According to DFT (r2SCAN), InOF (Pbcm) has a density of 6.60 g/cm³, an energy above competing phases of 37 meV/atom and a cohesive energy of 4.31 eV/atom. When InOF (Fddd) is measured, the density is 6.6 g/cm³.